halite-structured Al0.67Sc0.33N with a cation-site Mg occupancy of 2.08% and an anion-site O occupancy of 2.08%, stress-free, one quasi-random Al31Sc16MgN47O cell / HSE06 on r²SCAN+rVV10 geometries (remark: the same calculation in r2SCAN+rVV10 missed its lab check) / E − E_wz 103.1 meV per formula unit
a-InGaZnO4 obtained at a quenching rate of 270 K ps⁻¹, Zn atom (bonded to 4 O at 1.87 to 2.03 Å), defect-free, quenched sample 1 / DFT-r2SCAN (remark: such values missed their lab check; a learned potential made the glass) / electric quadrupole interaction constant C_Q(⁶⁷Zn) 21.8 MHz / quadrupolar asymmetry 0.67
the reaction RhCl(PF3)2* + Zn* → Rh(PF3)2* + ZnCl* on Rh(111) / rev-vdW-DF2 (remark: the saddle is only one stage's, and another may be higher; DFT didn't follow the whole path) / breaking Rh-Cl bond distance at the TS 2.53 Å / Cl-Zn bond length in the transition state (forming bond) 3.49 Å / abs(ν_imag) at the TS, rigid slab 48 cm⁻¹ / net Bader charge of the adsorbate at the transition state 0.01 e / ZPE difference between transition state and initial state 0.00 eV
the first transition state in the aqueous cleavage of the Si-N bond of SiF3-NHSiH3 (a cluster model of silicon nitride) by F⁻, 1 further explicit water, etchant at 1 mol/L, associative path; at this point: Si-F forms / ωB97M-V/SMD//B3LYP-D4 / Wiberg bond order (WBO) of the silicon–nitrogen bond to the leaving group 0.86 / IAO-derived charge of the silicon center 2.06 e / IAO-derived partial atomic charge on the N being displaced -1.24 e / Si-F WBO (bond being formed) 0.06
the gas-phase dissociative electron attachment e⁻ + ZrI2 → ZrI + I⁻ / B2GP-PLYP-D3(BJ)//ωB97X-D3(BJ) (remark: not checked against measurements; a ground state's spin is unsure) / 0 K thermochemical limit for the reaction 1.13 eV
a free-standing (001) film of 6 cation layers cut from anatase (I41/amd) TiO2, 2×2 cell, with 3 HCl taken up on each face per 57 Å² cell / r²SCAN+rVV10 (remark: not checked against measurements) / tensile (+) or compressive (−) surface stress along the cell's 7.55 Å axis 0.13 N/m / surface stress perpendicular to the 7.55 Å cell edge (tensile positive) -0.82 N/m / absolute in-plane shear surface stress parallel to the 7.55 Å cell edge 0.06 N/m
bare (001)-oriented C54 TiSi2 compared to amorphous HfO2 having 6.7 OH sites per square nanometer, initial uptake of MoO2Cl2 after the inhibitor acetylacetone (enol) (100 Pa; a full layer wherever it stays), precursor at 10 Pa / transition-state theory on optB88-vdW//r²SCAN+rVV10 (no better than guessing on published processes) (remark: r2SCAN+rVV10 missed its lab check on sticking probabilities; first steps on ideal surfaces, not a film's selectivity; one patch of a glass that a learned potential made; the limits are for a further step that takes 1 s or no time; the slab has a lower form; this approach missed its lab check on selectivity; uptake on HfO2 is rough; uptake on TiSi2(001) is rough) / lower bound on log₁₀(r_TiSi2(001)/r_HfO2) at 250 °C 4.1 / log10 of the TiSi2(001)/HfO2 uptake rate ratio, upper limit, at 250 °C 7.4
amorphous SiO2 with 4.1 OH/nm², band of the bend of OH bonded to Si (mixed with the Si-O stretch of OH bonded to Si; the 3rd highest in wavenumber of 3 such; 2 modes per cell) at the reacting site after the step O-H* + SiMe3Cl → O-SiMe3* + HCl, 1.5 nm² cell / r²SCAN+rVV10 (remark: not checked against measurements; one small patch, and a learned potential made the glass; the product may have lower forms) / per-cell infrared absorption intensity for light polarized normal to the surface 56 km/mol
gas-phase reaction IrH(PF3)4 → IrH(PF3)3 + PF3 / PBE0-D3(BJ) (remark: not checked against measurements) / ΔH_r(T = 298 K) 176.8 kJ mol⁻¹ / entropy change of the reaction at 298 K and 1 bar 202 J/(mol K)
bare TiN(100), (2,4-dimethylpentadienyl)(ethylcyclopentadienyl)ruthenium adsorbed on a full inhibitor layer of bis(dimethylamino)dimethylsilane (bound by SiMe2(NMe2)2 → SiC4H12N* + C2H6N*; 1.1 per nm²), less one molecule per cell,, 1.78 nm² cell / transition-state theory on rev-vdW-DF2//r²SCAN+rVV10 (remark: not checked against measurements; its electronic state is in doubt; with estimated vibrations) / activation energy for molecular desorption from the Arrhenius equation at 250 °C 0.88 eV / decadic logarithm of the molecular desorption rate constant in s⁻¹ at 150 °C 8.4 / decadic logarithm of the molecular desorption rate constant in s⁻¹ at 250 °C 10.4 / decadic logarithm of the molecular desorption rate constant in s⁻¹ at 350 °C 11.8
amorphous SiOCN with 11% H (modelled as Si40O40N18C10H14), one CH4 molecule, at one cell's lowest site, centred 2.76 Å from the nearest atom of the undisturbed glass, closest contact H to H 2.38 Å / PBE0-D3(BJ) on r²SCAN+rVV10 geometries (remark: not checked against measurements; the glass is a bond-switching model) / ΔE_sol (free gas → dissolved state, negative if exothermic) -0.34 eV
gas-phase reaction Al(NiPr2)3 → Al(NiPr2)2 + NiPr2 / ωB97M(2)//PBE0-D3(BJ) (remark: not checked against measurements) / bond dissociation enthalpy at 298 K 368.3 kJ mol⁻¹
Nb (niobium) [Im-3m, No. 229], Si_{Nb} defect / RPBE on r²SCAN geometries (remark: not checked against measurements) / E_sol(Si) vs. bulk Si -1.00 eV
reaction SiOCH(CH2N(CH3)2)(CH3)* → dmap* + Si* on Ni/Si-terminated NiSi(010) (axes b < a < c), dmap: 1-dimethylamino-2-propoxide / optB88-vdW//rev-vdW-DF2 (remark: not checked against measurements) / ΔE of reaction with adsorbates at infinite separation -0.25 eV
tetragonal polymorph of Hf0.5Zr0.5O2 (P42/nmc) with silicon replacing 6.25% of the host cations, clamped to the polar phase's (001) plane at 0% biaxial strain, in its own lowest orientation, one quasi-random Hf15Zr15Si2O64 cell / r²SCAN+rVV10 (remark: the tetragonal cell is distorted, and is tetragonal only on average) / calculated density 7.950 g/cm^3 / effective frequency of the polar phonons 256 cm⁻¹
bare AlN(10-10), C atom (bonded to 2 O and C, and to N of the surface) of intact adsorbed acetic acid, coverage 1.08 per nm² / r²SCAN on r²SCAN+rVV10 geometries (remark: at best metastable, as a reacted form is lower) / C Bader charge (ground state) 1.36 e / Q_Bader of C (final state, incl. core-hole charge) 0.22 e / adsorbate Bader electron gain in the core-hole state (overstates charge transfer) 0.61
gas-phase dissociative electron attachment e⁻ + InMe2(CH2Ph) → InMe(CH2Ph) + CH3⁻ / B2GP-PLYP-D3(BJ)//ωB97X-D3(BJ) (remark: not checked against measurements) / 0 K thermochemical limit for the reaction 2.62 eV
Si–O bond cleavage in Si(OH)3-OSiF3 (a cluster model of SiO2) by HF in aqueous solution, 3 further explicit waters, etchant at 1 mol/L, an alternative to the lowest path found, associative path / LC-ωPBE-D3(BJ)/SMD//B3LYP-D4 (remark: this method missed its lab check) / Gibbs free energy barrier at 25 °C (largest rise from the reactants or any preceding minimum) 49.8 kJ mol⁻¹
hydroxylated α-Al2O3(0001) termination with 15.3 μ-OH/nm², adsorbed product of the step O-H* + O-Zr(NMe2)3* → (O)2Zr(NMe2)2* + HNMe2 (earlier: Zr(NMe2)4 binds at O-H and loses NMe2 as HNMe2), coverage 0.73 per nm² / r²SCAN on r²SCAN+rVV10 geometries (remark: the product may have lower forms) / adsorption-induced vacuum level shift ΔE_vac (relative to the surface without adsorbate) 0.31 eV
gas-phase reaction PdCp(allyl) + H2 → Pd(allyl)H + CpH / ωB97M-V//PBE0-D3(BJ) (remark: not checked against measurements; the saddle lies below the separated products; oxidative addition wasn't searched) / ΔH‡ (298 K), one step, relative to separated reactants 106.5 kJ mol⁻¹ / Gibbs free energy of activation at 298 K and 1 bar (one step, relative to separated reactants) 140 kJ mol⁻¹ / Gibbs free energy of activation at 500 K and 1 bar (one step, relative to separated reactants) 165 kJ mol⁻¹ / Gibbs free energy of activation at 700 K and 1 bar (one step, relative to separated reactants) 190 kJ mol⁻¹
Al at the Rh(111)/β-Si3N4(0001) coincidence interface, one solute atom per 1.56 nm², matched at 25:3 surface cells, rotated by 30°, Si3N4 strained by 2% and 2% / DFT-r2SCAN (remark: this method missed its lab check; an idealized interface, with no sites tried inside the Si3N4; the host has moments that may be an artifact) / free-surface minus interface segregation energy per solute atom (Rice-Wang, negative = embrittling), with the solute on the Rh fracture surface 0.09 eV / work of separation with solute minus that without, per area (solute on the Rh side of the fracture) 0.01 J/m²
short-circuited MoN(0001)/ZrO2(111)/MoN(0001) capacitor with a polar Pca2_1 film and N-terminated electrodes, 6 cation planes thick, NiAs-type MoN strained to fit the film, abrupt single-domain model, polarization counted from cubic fluorite, at the interface that the polarization points toward / r²SCAN+rVV10 (remark: not checked against measurements; an electrode reconstructed; the film became distorted at an interface) / number of contacts from film Zr to electrode Mo, normalized by interface area 15.3 per nm² / minimum distance between Zr in the film and Mo in the electrode 3.41 Å / avg. contact length, film Zr to electrode Mo 3.72 Å
Y3AlC3 [Pmma, No. 51], r2SCAN structure, axes b < a < c / DFT-r2SCAN (remark: without dispersion, so weakly bound layers or chains may lie too far apart) / ballistic-limit conductance per cross-sectional area, current crossing the (001) plane 0.193 ×10¹⁵ S/m² / ballistic-limit conductance per cross-sectional area, current crossing the (100) plane 0.313 ×10¹⁵ S/m² / ballistic-limit conductance per cross-sectional area, current crossing the (010) plane 0.325 ×10¹⁵ S/m² / ballistic-limit conductance per cross-sectional area, current crossing the (110) plane 0.361 ×10¹⁵ S/m² / ballistic-limit conductance per cross-sectional area, current crossing the (101) plane 0.295 ×10¹⁵ S/m² / ballistic-limit conductance per cross-sectional area, current crossing the (011) plane 0.315 ×10¹⁵ S/m²
polar orthorhombic (Pca21) HfO2, (111) film at 0% biaxial strain, uniform polarization reversal with oxygen crossing the cation planes, through Pbcm / HSE06 on r²SCAN+rVV10 geometries / calculated E_g (at the transition state) 5.86 eV